{"formula": "AgAl5", "sg": "P2/m", "xc": "MACE-MPA-0 (machine-learned potential)", "atomic volume [Å³ per atom]": 16.6}